Relaxed structures from a DFT study of Sr on Al's site in a stack of amorphous Al2O3 between Mo(110) electrodes with 6.2 more O per nm²

They can include metastable forms and reference structures, such as a clean host or a free molecule. Learned potentials proposed many of the starting structures, and made any amorphous part.

A periodic cell (Al65Mo80O113Sr), relaxed in r2SCAN:
259
Lattice="10.3305 0 0 -0.961 10.8722 0 -0.2995 -0.2662 28.168" pbc="T T T"
Mo 9.386 2.954 0.01
Mo 8.812 5.801 0.019
Mo 3.429 9.904 0.036
Mo 6.894 1.095 0.092
Mo 4.261 1.644 0.074
Mo 1.065 5.249 0.091
Mo 0.825 10.58 0.067
Mo 3.585 7.219 0.163
Mo 2.689 3.401 2.144
Mo 7.452 7.493 2.149
Mo -0.45 9.538 2.103
Mo 7.268 10.143 2.109
Mo 2.948 0.685 2.188
Mo 0.299 1.365 2.228
Mo 7.946 1.988 2.189
Mo 5.322 2.694 2.229
Mo 0.006 4.044 2.231
Mo 7.696 4.756 2.165
Mo 5.071 5.412 2.222
Mo 2.436 6.108 2.194
Mo -0.222 6.849 2.203
Mo 4.842 8.142 2.172
Mo 2.155 8.846 2.245
Mo 4.623 10.795 2.227
Mo 9.4 0.335 4.385
Mo 6.806 1.007 4.445
Mo 4.135 1.678 4.437
Mo 1.49 2.361 4.424
Mo 9.165 3.07 4.429
Mo 6.533 3.703 4.424
Mo 3.89 4.404 4.414
Mo 1.239 5.103 4.412
Mo 8.91 5.777 4.43
Mo 6.288 6.455 4.383
Mo 3.646 7.141 4.426
Mo 0.996 7.822 4.376
Mo 8.662 8.514 4.396
Mo 6.041 9.181 4.44
Mo 3.428 9.85 4.432
Mo 0.753 10.519 4.42
Mo 0.28 1.339 6.65
Mo 2.674 3.36 6.623
Mo 7.685 4.74 6.631
Mo 5.056 5.393 6.6
Mo 2.434 6.063 6.606
Mo -0.235 6.78 6.632
Mo 7.47 7.512 6.594
Mo 2.217 8.805 6.648
Mo -0.455 9.532 6.552
Mo 2.951 0.635 6.695
Mo 7.97 1.972 6.679
Mo 5.361 2.646 6.659
Mo 0.026 4.031 6.659
Mo 4.867 8.108 6.684
Mo 7.235 10.196 6.727
Mo 4.651 10.776 6.784
Mo 8.806 5.823 8.659
Mo 1.026 7.902 8.653
Mo 4.15 1.58 8.845
Mo 9.188 3.185 8.837
Mo 3.887 4.229 8.788
Mo 1.288 5.068 8.82
Mo 6.14 6.215 8.77
Mo 8.75 8.587 8.775
Mo 0.846 10.472 8.849
Mo 9.598 0.334 8.866
Mo 1.558 2.29 8.895
Mo 6.58 3.55 8.874
Mo 3.541 9.713 8.945
Mo 3.588 7.108 8.955
Mo 6.084 8.821 8.981
Mo 6.833 1.087 9.149
O -0.403 4.753 9.978
O 1.876 6.662 10.031
O 4.484 5.709 10.145
O 7.574 7.225 10.081
O 2.279 3.809 10.226
O 5.019 0.374 10.277
O 2.59 1.017 10.256
O -0.063 2.105 10.266
O 7.006 10.46 10.273
O 4.488 8.487 10.479
O 6.272 4.224 10.821
O 7.329 1.846 11.429
Sr -0.17 6.949 11.353
Al 3.771 0.54 11.673
Al 5.071 5.135 11.776
Al 8.097 0.355 11.899
Al 2.715 3.342 11.85
Al 7.351 6.87 11.86
Al -0.027 2.23 12.046
Al 7.485 3.583 11.968
O 4.092 2.26 12.085
O 8.249 5.387 12.099
O 0.618 8.938 12.052
O 9.883 0.52 12.292
O 5.658 6.732 12.274
Al 4.528 8.161 12.38
O 8.123 8.261 12.482
O 3.504 4.754 12.592
O 3.741 9.955 12.594
O 9.075 3.216 12.744
O 2.94 7.44 12.768
Al -0.103 10.32 12.828
O 2.496 0.118 12.891
O 1.429 2.797 12.908
O 0.694 5.598 12.948
Al 2.101 9.091 12.975
O 6.061 3.954 13.302
Al 2.34 5.894 13.444
O 6.62 10.434 13.404
Al 9.532 4.781 13.501
Al 4.804 2.675 13.652
Al 7.802 9.155 13.922
Al 4.838 10.432 14.078
O 5.073 8.581 14.154
O 5.69 1.339 14.267
O -0.854 9.723 14.362
O 8.208 5.408 14.561
O 1.71 8.739 14.635
O 3.457 2.523 14.836
Al 1.794 3.255 14.804
O 0.115 4.073 14.922
Al 6.774 4.388 14.938
O 2.275 5.13 15.073
O 7.424 8.007 15.185
O 8.004 3.094 15.467
O -0.169 7.027 15.537
Al 0.141 8.8 15.572
O 3.731 10.503 15.568
O 5.885 5.885 15.687
Al 8.433 6.658 15.7
Al 5.622 7.74 15.685
Al 4.71 1.496 15.957
Al 2.84 9.082 15.956
O 5.578 3.402 16.091
Al 0.806 5.599 16.145
O 1.004 2.302 16.244
Al 9.625 3.178 16.306
O 3.898 7.751 16.379
Al 7.12 2.665 16.934
O 1.387 9.359 16.898
O 6.18 1.155 17.089
O 6.307 9.14 17.075
O 9.222 9.176 17.072
O -0.434 4.735 17.218
Al 5.573 4.974 17.249
O 8.1 6.694 17.411
O 3.494 1.393 17.474
O 1.722 6.42 17.476
O 8.775 2.143 17.621
Al 1.764 1.723 17.693
Al 7.772 8.404 17.721
O 7.11 4.251 17.846
Al 3.565 6.714 17.788
O 3.862 4.828 17.925
Al 5.679 10.537 17.927
O 5.417 6.651 18.139
Al 0.215 9.603 18.106
Al 8.678 5.264 18.53
O 4.159 9.945 18.594
O 1.165 0.366 18.68
Al 4.145 0.517 18.871
O 1.685 3 18.952
Al 1.128 6.836 19.103
O 7.554 0.346 19.319
Al 8.479 1.959 19.349
Al 2.97 4.184 19.265
O 2.961 7.598 19.296
O -0.518 6.371 19.538
O 7.572 8.231 19.528
O 0.328 8.561 19.492
Al 6.273 6.88 19.644
O 9.249 3.799 19.74
O 7.459 5.674 19.949
O 2.171 10.377 19.948
O 5.104 1.374 19.99
O 2.05 5.496 20.061
Al 0.441 3.073 20.205
Al 3.379 9.116 20.167
O 7.157 2.739 20.321
O -0.359 1.448 20.355
Al 9.17 7.868 20.404
Al 1.496 -0.1 20.505
O 3.798 3.528 20.677
Al 6.472 0.41 20.807
O 4.925 6.641 20.77
Al 7.736 4.303 20.96
Al 3.157 6.564 20.989
Al 5.446 2.814 21.058
O 4.762 9.651 21.157
O -0.843 9.84 21.317
O 2.61 8.111 21.698
O 1.099 3.558 21.81
Al 9.491 0.496 21.857
O 1.974 0.851 21.863
O 6.104 4.386 21.887
O 6.913 10.583 21.947
O 6.012 1.529 22.23
Al 2.884 3.807 22.227
O 9.075 7.542 22.199
O 8.863 4.715 22.305
O 3.44 5.497 22.443
Al 5.319 5.917 22.428
O 8.908 2.118 22.474
Al 5.878 9.193 22.454
O 6.278 7.487 22.675
Al -0.367 3.468 22.832
Al -0.992 9.159 23.136
Al 3.006 0.895 23.23
Al 7.364 1.932 23.231
O 3.667 2.592 23.244
Al 8.92 6.147 23.294
Al 2.211 8.552 23.35
O -0.158 0.13 23.513
O 2.843 10.184 23.664
O 0.514 8.586 23.881
O 5.349 9.216 24.162
O 7.089 3.303 24.307
O 0.036 5.795 24.284
O 5.156 5.899 24.322
O 7.926 8.981 24.331
O 0.143 3.028 24.414
O 7.61 6.138 24.449
Al 6.602 7.689 24.549
O 7.365 0.841 24.611
O 2.51 7.307 24.603
Al 0.477 1.268 24.751
O 2.204 1.309 24.774
O 2.558 4.327 24.866
Al 4.144 10.274 24.942
Al 3.492 5.864 25.014
Al 6.457 4.803 25.051
Al 3.529 2.676 25.165
Al 0.693 7.273 25.203
Al 7.538 10.51 25.221
O 4.835 1.135 25.307
Al 0.819 4.46 25.351
Al 6.291 2.146 25.483
O 5.116 3.571 25.743
O 9.9 0.438 26.003
O 6.581 7.731 26.44
O -0.377 8.088 26.45
O 1.184 5.978 26.458
O 4.13 9.436 26.481
O 4.056 5.884 26.735
O 0.346 3.473 26.84
O 7.027 4.982 26.802
O 7.301 2.301 26.931
O 2.96 2.634 26.949
O 6.758 10.397 26.887
Mo 5.872 6.358 27.948
Mo 8.374 7.923 27.868
Mo 5.669 8.92 27.956
Mo 9.362 0.244 28.064
Mo 3.812 4.236 28.12
Mo 0.677 7.512 28.149
Mo 1.318 2.155 28.162
Mo 6.209 3.534 28.165

A periodic cell (Al65Mo80O113Sr), relaxed in r2SCAN:
259
Lattice="10.3305 0 0 -0.961 10.8722 0 -0.2995 -0.2662 28.168" pbc="T T T"
Mo 9.381 2.964 0.011
Mo 8.807 5.81 0.018
Mo 3.424 9.915 0.034
Mo 6.891 1.104 0.091
Mo 4.254 1.653 0.074
Mo 1.059 5.259 0.091
Mo 0.82 10.591 0.065
Mo 3.579 7.229 0.162
Mo 2.684 3.413 2.144
Mo 7.446 7.504 2.147
Mo -0.455 9.55 2.102
Mo 7.263 10.154 2.108
Mo 2.943 0.697 2.186
Mo 0.293 1.377 2.228
Mo 7.94 2 2.188
Mo 5.316 2.707 2.227
Mo 0 4.057 2.231
Mo 7.69 4.769 2.161
Mo 5.064 5.423 2.22
Mo 2.429 6.119 2.193
Mo -0.229 6.86 2.202
Mo 4.835 8.152 2.17
Mo 2.149 8.857 2.242
Mo 4.617 10.807 2.226
Mo 9.394 0.347 4.385
Mo 6.8 1.02 4.441
Mo 4.13 1.691 4.436
Mo 1.485 2.371 4.421
Mo 9.158 3.083 4.427
Mo 6.527 3.716 4.422
Mo 3.885 4.416 4.413
Mo 1.233 5.116 4.41
Mo 8.902 5.791 4.43
Mo 6.281 6.467 4.383
Mo 3.639 7.153 4.424
Mo 0.988 7.836 4.374
Mo 8.655 8.525 4.396
Mo 6.035 9.193 4.436
Mo 3.42 9.862 4.428
Mo 0.746 10.531 4.421
Mo 0.275 1.353 6.646
Mo 2.671 3.373 6.621
Mo 7.678 4.758 6.633
Mo 5.05 5.411 6.603
Mo 2.425 6.076 6.602
Mo -0.243 6.797 6.63
Mo 7.465 7.529 6.596
Mo 2.204 8.815 6.647
Mo -0.469 9.544 6.559
Mo 2.945 0.646 6.694
Mo 7.965 1.988 6.675
Mo 5.359 2.656 6.658
Mo 0.024 4.042 6.652
Mo 4.851 8.121 6.67
Mo 7.226 10.211 6.719
Mo 4.642 10.79 6.777
Mo 8.818 5.828 8.655
Mo 1.011 7.917 8.653
Mo 4.15 1.59 8.847
Mo 9.183 3.197 8.836
Mo 3.88 4.237 8.781
Mo 1.283 5.08 8.82
Mo 6.145 6.273 8.767
Mo 8.702 8.605 8.79
Mo 0.844 10.484 8.849
Mo 9.609 0.364 8.86
Mo 1.556 2.304 8.893
Mo 6.572 3.57 8.871
Mo 3.583 7.112 8.945
Mo 3.518 9.725 8.938
Mo 6.028 8.858 8.957
Mo 6.836 1.13 9.159
O -0.401 4.754 9.979
O 1.873 6.674 10.027
O 4.495 5.717 10.133
O 7.681 7.117 10.096
O 2.276 3.82 10.227
O 5.015 0.38 10.275
O 2.588 1.032 10.257
O -0.068 2.106 10.262
O 7.027 10.428 10.252
O 4.478 8.495 10.478
O 6.271 4.208 10.83
O 7.335 1.819 11.409
Sr -0.173 6.934 11.351
Al 3.769 0.534 11.671
Al 2.715 3.331 11.845
Al 5.068 5.128 11.764
Al 8.104 0.326 11.881
Al 7.366 6.829 11.866
Al -0.025 2.212 12.044
Al 7.483 3.557 11.974
O 4.092 2.251 12.088
O 8.254 5.346 12.122
O 0.619 8.918 12.054
O 9.887 0.497 12.275
O 5.665 6.722 12.263
Al 4.533 8.152 12.377
O 8.118 8.236 12.482
O 3.506 4.746 12.585
O 3.742 9.947 12.595
O 9.073 3.181 12.755
O 2.945 7.428 12.769
Al -0.103 10.301 12.823
O 2.493 0.106 12.883
O 1.431 2.785 12.905
O 0.692 5.581 12.947
Al 2.103 9.079 12.972
O 6.066 3.935 13.307
Al 2.339 5.881 13.439
O 6.621 10.417 13.39
Al 9.529 4.758 13.502
Al 4.805 2.663 13.655
Al 7.799 9.137 13.917
Al 4.839 10.421 14.074
O 5.078 8.57 14.152
O 5.693 1.327 14.267
O -0.858 9.708 14.358
O 8.213 5.393 14.572
O 1.71 8.733 14.634
O 3.457 2.509 14.837
Al 1.795 3.242 14.802
O 0.117 4.06 14.923
Al 6.776 4.375 14.94
O 2.277 5.117 15.069
O 7.424 7.996 15.19
O 8.004 3.078 15.47
O -0.166 7.018 15.539
Al 0.14 8.792 15.573
O 3.734 10.491 15.568
O 5.883 5.872 15.686
Al 8.437 6.648 15.703
Al 5.622 7.727 15.684
Al 4.71 1.482 15.958
Al 2.839 9.072 15.955
O 5.578 3.391 16.094
Al 0.806 5.586 16.141
O 1.003 2.289 16.242
Al 9.625 3.165 16.306
O 3.897 7.741 16.378
Al 7.12 2.652 16.936
O 1.388 9.348 16.9
O 6.178 1.144 17.092
O 6.306 9.132 17.08
O 9.225 9.169 17.072
O -0.434 4.723 17.218
Al 5.572 4.963 17.248
O 8.102 6.686 17.414
O 3.491 1.382 17.473
O 1.723 6.405 17.475
O 8.775 2.132 17.624
Al 1.761 1.713 17.691
Al 7.774 8.397 17.719
O 7.11 4.24 17.847
Al 3.564 6.705 17.788
O 3.863 4.816 17.925
Al 5.677 10.528 17.932
O 5.416 6.641 18.137
Al 0.218 9.591 18.112
Al 8.675 5.25 18.528
O 4.155 9.938 18.599
O 1.157 0.359 18.675
Al 4.139 0.509 18.872
O 1.685 2.99 18.953
Al 1.124 6.821 19.099
O 7.553 0.34 19.323
Al 2.97 4.175 19.265
O 2.959 7.591 19.296
Al 8.48 1.953 19.353
O -0.518 6.342 19.542
O 7.573 8.22 19.527
O 0.32 8.532 19.485
Al 6.271 6.872 19.642
O 9.244 3.783 19.741
O 7.456 5.665 19.948
O 2.154 10.37 19.943
O 5.098 1.367 19.992
O 2.051 5.487 20.059
Al 0.442 3.073 20.207
Al 3.368 9.112 20.17
O 7.153 2.73 20.323
O -0.347 1.44 20.361
Al 9.169 7.84 20.396
Al 1.484 -0.069 20.507
O 3.794 3.522 20.679
Al 6.467 0.406 20.808
O 4.924 6.636 20.77
Al 7.73 4.296 20.963
Al 3.156 6.561 20.985
Al 5.441 2.808 21.06
O 4.753 9.65 21.159
O -0.834 9.849 21.321
O 2.608 8.108 21.697
O 1.095 3.561 21.812
Al 9.485 0.493 21.861
O 1.988 0.87 21.863
O 6.099 4.38 21.887
O 6.91 10.578 21.946
O 6.005 1.523 22.232
Al 2.881 3.807 22.229
O 9.073 7.54 22.194
O 8.858 4.714 22.305
O 3.436 5.497 22.44
Al 5.315 5.913 22.429
O 8.899 2.119 22.471
Al 5.872 9.19 22.453
O 6.273 7.485 22.678
Al -0.372 3.467 22.832
Al -0.991 9.161 23.128
Al 3.012 0.901 23.234
Al 7.356 1.935 23.232
O 3.67 2.6 23.251
Al 8.916 6.148 23.294
Al 2.209 8.553 23.347
O -0.159 0.135 23.514
O 2.843 10.186 23.663
O 0.512 8.588 23.878
O 5.348 9.218 24.163
O 7.079 3.306 24.307
O 0.031 5.798 24.284
O 5.15 5.89 24.32
O 7.927 8.984 24.326
O 0.14 3.029 24.414
O 7.606 6.141 24.449
Al 6.604 7.695 24.549
O 7.364 0.844 24.612
O 2.507 7.311 24.601
Al 0.477 1.271 24.752
O 2.204 1.312 24.774
O 2.554 4.331 24.869
Al 4.142 10.276 24.94
Al 3.487 5.868 25.014
Al 6.452 4.807 25.054
Al 3.526 2.682 25.169
Al 0.689 7.278 25.202
Al 7.539 10.512 25.22
O 4.833 1.138 25.304
Al 0.814 4.465 25.351
Al 6.289 2.147 25.485
O 5.115 3.573 25.757
O 9.901 0.439 26.003
O 6.576 7.739 26.439
O -0.383 8.093 26.447
O 1.182 5.986 26.456
O 4.125 9.441 26.481
O 4.052 5.893 26.734
O 0.339 3.482 26.84
O 7.024 4.991 26.802
O 7.3 2.308 26.93
O 2.953 2.641 26.95
O 6.756 10.403 26.886
Mo 5.868 6.366 27.949
Mo 8.369 7.933 27.868
Mo 5.664 8.929 27.955
Mo 9.358 0.254 28.064
Mo 3.804 4.247 28.12
Mo 0.672 7.522 28.148
Mo 1.311 2.164 28.162
Mo 6.202 3.541 28.159

A periodic cell (Al65Mo80O113Sr), relaxed in r2SCAN:
259
Lattice="10.3305 0 0 -0.961 10.8722 0 -0.2995 -0.2662 28.168" pbc="T T T"
Mo 9.439 2.959 0.01
Mo 6.571 3.802 -0.002
Mo 8.863 5.806 0.013
Mo 3.487 9.903 0.032
Mo 6.957 1.099 0.091
Mo 4.319 1.649 0.073
Mo 1.131 5.256 0.09
Mo 0.884 10.584 0.069
Mo 3.64 7.228 0.167
Mo 2.755 3.403 2.14
Mo 7.517 7.496 2.144
Mo -0.387 9.543 2.101
Mo 7.331 10.146 2.108
Mo 3.014 0.688 2.185
Mo 0.361 1.369 2.229
Mo 8.011 1.993 2.191
Mo 5.387 2.698 2.225
Mo 0.074 4.048 2.226
Mo 7.763 4.758 2.162
Mo 5.135 5.414 2.214
Mo 2.504 6.108 2.191
Mo -0.156 6.852 2.2
Mo 4.908 8.145 2.169
Mo 2.22 8.85 2.246
Mo 4.687 10.8 2.225
Mo 9.471 0.343 4.384
Mo 6.876 1.013 4.445
Mo 4.208 1.683 4.437
Mo 1.562 2.367 4.424
Mo 9.235 3.074 4.43
Mo 6.605 3.708 4.425
Mo 3.967 4.409 4.413
Mo 1.314 5.102 4.407
Mo 8.982 5.78 4.424
Mo 6.363 6.457 4.38
Mo 3.724 7.143 4.423
Mo 1.071 7.824 4.369
Mo 8.734 8.519 4.392
Mo 6.115 9.187 4.434
Mo 3.502 9.856 4.428
Mo 0.826 10.525 4.418
Mo -0.37 9.536 6.54
Mo 0.354 1.345 6.65
Mo 2.755 3.362 6.625
Mo 7.768 4.743 6.633
Mo 5.144 5.393 6.609
Mo 2.524 6.061 6.597
Mo -0.149 6.78 6.618
Mo 7.556 7.519 6.586
Mo 2.304 8.81 6.637
Mo 3.027 0.643 6.693
Mo 8.044 1.981 6.689
Mo 5.443 2.652 6.667
Mo 0.105 4.036 6.653
Mo 4.95 8.111 6.674
Mo 7.312 10.201 6.722
Mo 4.728 10.788 6.785
Mo 1.133 7.897 8.623
Mo 8.903 5.823 8.653
Mo 9.255 3.178 8.846
Mo 4 4.229 8.792
Mo 1.379 5.059 8.8
Mo 6.276 6.236 8.778
Mo 8.852 8.578 8.76
Mo 0.917 10.47 8.844
Mo 9.672 0.333 8.866
Mo 4.215 1.585 8.853
Mo 1.619 2.291 8.898
Mo 6.677 3.557 8.915
Mo 3.737 7.094 8.941
Mo 3.611 9.711 8.945
Mo 6.159 8.841 8.96
Mo 6.896 1.072 9.175
O -0.328 4.762 9.976
O 2.044 6.644 9.975
O 7.535 7.475 10.101
O 2.644 1.001 10.236
O 2.356 3.829 10.212
O 4.651 5.683 10.163
O 7.09 10.433 10.183
O 5.052 0.368 10.281
O -0.021 2.094 10.272
O 4.53 8.499 10.483
O 6.465 4.17 10.941
Sr 0.106 6.956 11.294
O 7.27 1.488 11.554
Al 3.791 0.562 11.686
Al 5.232 5.16 11.818
Al 2.687 3.414 11.867
Al 7.4 7.295 11.903
Al 8.154 -0.017 11.99
Al -0.127 2.303 12.041
O 4.048 2.293 12.094
Al 7.265 3.125 12.104
O 0.499 8.951 12.213
O 8.554 6.136 12.35
O 5.734 6.806 12.293
O 9.86 0.592 12.382
Al 4.522 8.192 12.394
O 7.677 8.971 12.384
O 8.949 3.427 12.56
O 3.597 4.77 12.632
O 3.737 9.984 12.609
O 2.919 7.47 12.766
O 2.5 0.134 12.894
O 1.372 2.818 12.881
O 0.804 5.514 12.896
Al -0.129 10.402 12.919
Al 2.067 9.13 13.008
O 6.034 3.893 13.339
Al 9.481 4.964 13.429
Al 2.391 5.899 13.472
Al 4.646 2.74 13.701
O 6.585 10.679 13.76
Al 7.721 9.366 14.129
Al 4.8 10.497 14.145
O 5.042 8.621 14.164
O 5.525 1.397 14.297
O -0.882 9.775 14.454
O 8.15 5.334 14.623
O 1.695 8.755 14.669
Al 1.686 3.284 14.782
O 3.333 2.566 14.877
O 0.029 4.09 14.862
Al 6.736 4.346 14.972
O 2.23 5.139 15.095
O 7.394 7.974 15.116
O 7.936 3.01 15.451
O -0.212 7.018 15.507
Al 0.124 8.787 15.603
O 3.694 10.515 15.622
O 5.82 5.873 15.678
Al 8.389 6.639 15.683
Al 5.583 7.725 15.657
Al 4.64 1.523 15.983
Al 2.817 9.087 15.993
O 5.516 3.397 16.117
Al 0.762 5.602 16.142
O 0.921 2.316 16.231
Al 9.559 3.18 16.264
O 3.871 7.743 16.381
Al 7.077 2.639 16.948
O 1.36 9.336 16.938
O 6.117 1.155 17.118
O 6.299 9.139 17.053
O 9.196 9.154 17.098
O -0.48 4.726 17.193
Al 5.53 4.976 17.251
O 8.058 6.691 17.396
O 3.432 1.404 17.481
O 1.68 6.419 17.475
O 8.735 2.141 17.622
Al 1.696 1.734 17.679
Al 7.742 8.391 17.74
O 7.081 4.251 17.82
Al 3.53 6.71 17.789
O 3.824 4.831 17.931
Al 5.641 10.525 17.919
O 5.386 6.648 18.142
Al 0.186 9.594 18.14
Al 8.637 5.246 18.51
O 4.119 9.935 18.587
O 1.117 0.371 18.677
Al 4.106 0.515 18.861
O 1.642 3.007 18.946
Al 1.094 6.823 19.103
O 7.528 0.329 19.312
Al 8.456 1.945 19.348
Al 2.935 4.179 19.266
O 2.931 7.592 19.297
O -0.551 6.331 19.52
O 7.542 8.212 19.54
O 0.287 8.522 19.505
Al 6.239 6.864 19.648
O 9.211 3.784 19.736
O 7.426 5.655 19.939
O 2.119 10.372 19.933
O 5.067 1.359 19.994
O 2.019 5.492 20.067
Al 0.409 3.087 20.209
Al 3.339 9.117 20.164
O 7.126 2.72 20.317
O 9.96 1.449 20.369
Al 9.142 7.813 20.391
Al 1.463 -0.037 20.517
O 3.768 3.521 20.672
Al 6.446 0.403 20.799
O 4.899 6.631 20.775
Al 7.71 4.287 20.957
Al 3.132 6.563 20.99
Al 5.414 2.801 21.06
O 4.74 9.641 21.142
O -0.843 9.876 21.336
O 2.597 8.116 21.696
O 1.073 3.564 21.813
Al 9.461 0.501 21.87
O 1.992 0.89 21.87
O 6.081 4.37 21.882
O 6.891 10.578 21.94
O 5.983 1.512 22.23
Al 2.863 3.807 22.227
O 9.079 7.543 22.188
O 8.842 4.718 22.299
O 3.417 5.497 22.442
Al 5.303 5.904 22.428
Al 5.864 9.176 22.432
O 8.875 2.124 22.479
O 6.28 7.474 22.662
Al -0.393 3.47 22.837
Al -0.982 9.168 23.12
Al 3.029 0.912 23.232
Al 7.331 1.923 23.234
O 3.679 2.614 23.245
Al 8.919 6.151 23.288
Al 2.219 8.567 23.348
O -0.18 0.148 23.528
O 2.859 10.197 23.662
O 0.52 8.597 23.873
O 5.348 9.198 24.142
O 7.067 3.298 24.307
O 0.038 5.802 24.277
O 5.153 5.877 24.311
O 7.94 8.985 24.321
O 0.139 3.041 24.414
O 7.611 6.142 24.443
Al 6.615 7.701 24.539
O 7.355 0.827 24.616
O 2.519 7.319 24.597
Al 0.492 1.287 24.749
O 2.217 1.324 24.77
O 2.57 4.33 24.874
Al 4.177 10.292 24.927
Al 3.495 5.873 25.016
Al 6.464 4.809 25.056
Al 3.544 2.684 25.168
Al 0.705 7.28 25.194
Al 7.579 10.526 25.208
O 4.842 1.154 25.29
Al 0.83 4.469 25.348
Al 6.303 2.148 25.507
O 5.132 3.582 25.794
O 9.928 0.459 26.006
O 1.205 5.984 26.442
O 6.611 7.735 26.431
O -0.336 8.104 26.452
O 4.183 9.471 26.476
O 4.09 5.902 26.727
O 0.392 3.474 26.843
O 7.075 4.984 26.795
O 7.357 2.304 26.923
O 6.815 10.397 26.886
O 2.997 2.63 26.952
Mo 5.924 6.362 27.941
Mo 8.422 7.927 27.867
Mo 5.721 8.927 27.952
Mo 9.418 0.246 28.064
Mo 3.882 4.239 28.089
Mo 0.732 7.516 28.146
Mo 1.37 2.157 28.165
